| crystal | space group | system | method | remark | binding-energy shift of the Hf 4f photoemission peak from its position in the defect-free material [eV] | initial-state contribution to the Hf 4f core-level shift relative to the perfect crystal [eV] | ΔEB(Hf 4f) due to final-state effects (vs. the pristine host) [eV] |
|---|---|---|---|---|---|---|---|
| monoclinic HfO2 | P21/c | Os on Hf's site, charge -2, atom: Hf with 7 O at 1.96 to 2.27 Å, 3.9 Å from the defect | r2SCAN ΔSCF | such values missed their lab check, which had only other elements; the frozen core may make Hf's shifts 10 to 20% too large | -0.92 | -0.63 | -0.29 |